hydroxylated monoclinic HfO₂(001) surface (7.6 bridging OH/nm²), C atom (bonded to 3 H and O) of intact adsorbed MeOH, adsorbate coverage of 0.95 per nm² by r2SCAN on r2SCAN+rVV10 geometries -> C Bader charge (ground state) 0.44 e, Bader charge on core-ionised C, counting the hole's positive charge -0.60 e, change in adsorbate Bader electron population from the ground state to the core-hole state (overestimates electron transfer) 0.12
pristine ZrN(100), ordered monolayer of the carboxylic acid C9H18O2 (R-COOH → RCOO* + ½ H2, R = octyl), Γ = 3.82 molecules nm⁻², 2/cell by BEEF-vdW on rev-vdW-DF2 geometries (remark: not checked against measurements) -> energy of reaction per attached molecule starting from the unfunctionalised substrate and the gas (negative if downhill) -3.33 eV, work function of the bare surface 2.70 eV
hexagonal BN, N_B–Hᵢ pair, at the measured lattice, charge -2, spin 1/2, about C1 symmetry, nucleus: N with 3 B at 1.42 to 1.53 Å, 2.49 Å from the atom with the most spin by HSE06 -> p-orbital spin population in the atom's PAW sphere 0.011 electrons
OH-terminated α-cristobalite SiO₂(101) with 4.9 single Si-OH groups per nm², band of the O-H stretch of weakly hydrogen-bonded OH bonded to Si (the lower in wavenumber of 2 such; one mode per cell) at the reacting site after the step O-SiMe3* + [AlMe2(OiPr)]2 → O-Al2Me3(OiPr)2* + SiMe4 (earlier: SiMe3(NMe2) binds at O-H and loses NMe2 as HNMe2), A_cell = 1.6 nm² by PBEsol (remark: not checked against measurements; the product may have lower forms) -> IR intensity per cell with the field normal to the surface 130 km/mol